IrLaZn11 in P-1, triclinic
functional: r²SCAN
density of states within about 0.4 eV of the Fermi level: 0.331 states/eV per atom

WMo3Se6Te2 in P-6m2, neutral Xe interstitial, 36-atom cell, from the pure elements
functional: r2SCAN+rVV10
defect formation energy: 3.04 eV

Al2SiO5 in Pnnm, Ag substituting for Al (6-fold site), 1 in 8
functional: HSE
lattice constant a: 7.941 Å
lattice constant b: 8.025 Å
lattice constant c: 5.616 Å
mean distance from the doped site to its 6 nearest neighbours: 2.151 Å
change in volume per atom: 4.642 %

Sr6Mg2N in Fm-3m, neutral Sr interstitial, 36-atom cell
functional: GGA-PBEsol
density of states within about 0.4 eV of the Fermi level: 0.930 states/eV per atom

elpasolite-type K2LiFeF6 in Fm-3m, Br substituting for F, 1 in 24
functional: r2SCAN-L
net spin moment of the cell: 20 μB
largest spin moment on one atom: 4.136 μB

Al2Ge2O8Sr in P-3, trigonal, substitutional gallium impurity at the germanium site, 25% Ga doping
functional: r2SCAN-L
computed widest gap near the Fermi level: 3.871 eV
computed gap between filled and empty levels: 0.000 eV

HfRh3Ge2 in P63/mmc, Ta substituting for Hf, 1 in 6
functional: GGA-PBEsol
substitution energy: 1.48 eV

Al2CaGa(001) surface in Pnma, orthorhombic, t_film = 16.9 Å
functional: r²SCAN
mean distance to the nearest neighbour: 2.681 Å
distance between the film's outermost nuclei: 15.12 Å
shortest distance between two atoms: 2.504 Å

CoHf2Ni6(001) surface in C2/m, monoclinic, t_film = 17.8 Å
functional: optPBE-vdW
remark: doubtful
work function: 5.04 eV

Al2SiZr(100) surface in I4/mmm, tetragonal, t_film = 3.8 Å
functional: r2SCAN+rVV10
density of states within about 0.2 eV of the Fermi level: 0.875 states/eV per atom

LiFeSnPbO6 in R3
functional: SevenNet-0 (machine-learned potential)
elastic constant C44: 46.72 GPa
highest zone-centre vibration of the computed cell: 561.0 cm⁻¹
Poisson's ratio (Hill average): 0.278
longitudinal speed of sound in a polycrystal: 4.873 km/s
transverse speed of sound in a polycrystal: 2.703 km/s
elastic Debye temperature: 390.0 K

Ag3GaIn2Se6 in C2/m, monoclinic
functional: PET-OMAD-S (machine-learned potential)
energy of formation: -0.31 eV per atom

CdHg2STe2 in Imm2, orthorhombic
functional: r²SCAN
volume: 32.0 Å³ per atom

GeIrMg(100) surface in P4/nmm, tetragonal, t_film = 10.2 Å
functional: HSE12
work function: 4.44 eV

CuAsO4 in C2/c, N substituting for O (site 2 of 2), 6.25% N
functional: GGA-PBEsol
net spin moment of the cell: 1 μB
largest spin moment on one atom: 0.626 μB

BrCsI2Pb in Cmc21, orthorhombic
functional: rSCAN
remark: doubtful: it includes the strain energy of another functional's geometry
energy of mixing from CsPbI3 and CsPbBr3 in the Cmcm structure: 8.779 meV/atom

ordered NbMo0.25W0.75B in Cm, monoclinic
functional: PET-MAD-S 1.6 (machine-learned potential)
transverse speed of sound in a polycrystal: 3.717 km/s
elastic Debye temperature: 522.3 K

NiPtSi4 in P4/mmm, tetragonal
functional: r2SCAN+rVV10
density of states within about 0.4 eV of the Fermi level: 0.267 states/eV per atom

C5Hf2WZr2 in R3m, rhombohedral
functional: HSE
density of states within about 0.4 eV of the Fermi level: 0.161 states/eV per atom

IO3Tl in R3m, rhombohedral, neutral iodine-on-thallium antisite defect, simulation box of 45 atoms
functional: AM05
net spin moment of the cell: 1.995 μB
largest spin moment on one atom: 0.894 μB

Al2CoFe(110) surface in Fm-3m, cubic, t_film = 10.0 Å
functional: SevenNet-0 (machine-learned potential)
surface energy: 1.91 J/m²

CrPd6Pt in P4/mmm, tetragonal, substitutional gallium impurity at the platinum site, substituted fraction x = 1/4
functional: GGA-PBEsol
density of states within about 0.4 eV of the Fermi level: 1.283 states/eV per atom
spin polarisation near the Fermi level: 30.59 %
largest spin moment on one atom: 2.835 μB

B2Ca3Pd9Sn in P-3m1, trigonal, substitutional sodium impurity at the calcium site (12-fold site), substituted fraction x = 1/6
functional: PET-OMAD-S (machine-learned potential)
substitution energy: 1.77 eV

Ba4CuMg2Rh in P-6m2, hexagonal, neutral missing magnesium atom (next to 3 Rh), 32-atom cell, μ_i = μ_i(pure element)
functional: r2SCAN+rVV10
remark: doubtful
defect formation energy: 0.73 eV